hybrid DFT (HSE06) predicts that monoclinic AgF2O2V (space group P2_1/m) has a calculated smallest direct band-gap energy Eg,dir of 2.64 eV and a calculated band gap including spin-orbit coupling of 2.51 eV.

DFT (r2SCAN) predicts that tetragonal NaO4Rb2Re (space group I-4) has an average Bader volume of Rb of 25.1 Å3, an average Bader volume of Na of 9.4 Å3, an average Bader volume of Re of 17.7 Å3 and an average Bader volume of O of 17.8 Å3.

DFT (r2SCAN) predicts that orthorhombic Fe6HfZn6 (space group Immm) has a magnitude of ms(Hf) with SOC of 0.49 μB and a total spin moment (SOC included) of 13.11 μB per formula unit.

r2SCAN+rVV10 gives La2AgGaSe5 (space group Cmc21) an elastic tensor component C11 of 127 GPa, an elastic tensor component C12 of 42.5 GPa, an elastic tensor component C13 of 47.8 GPa, an elastic tensor component C22 of 75.9 GPa, an elastic tensor component C23 of 42.4 GPa and an elastic tensor component C33 of 98.7 GPa.

DFT (r2SCAN) predicts that YHfRhIr (space group F-43m) has a shortest Hf–Rh distance of 2.89 Å, a shortest Y–Ir distance of 2.89 Å and a shortest Y–Rh distance of 2.89 Å.

DFT (r2SCAN) gives tetragonal Ag2Mg2Y (space group I4/mmm) an electric field gradient Vzz at Ag of -5.36 ×10²¹ V/m² and an EFG asymmetry parameter η at the Ag site of 0.00.

DFT (r2SCAN) predicts that the 119Sn Mössbauer spectrum of Mn4GaSnC2 (space group P-6m2) has a Sn isomer shift relative to CaSnO3 or SnO2 of 2.17 mm/s, a Sn quadrupole splitting of 1.25 mm/s, an electric field gradient Vzz at Sn of -15.1 ×10²¹ V/m² and an EFG asymmetry parameter η at the Sn site of 0.00.

DFT (r2SCAN) predicts that cubic Ga3Lu (space group Pm-3m) has an absorption cross section per unit volume of a small sphere in water from 400 to 700 nm of 9.0 μm²/μm³ and an absorption cross section per unit volume of a small sphere in water from 700 to 1350 nm of 3.6 μm²/μm³.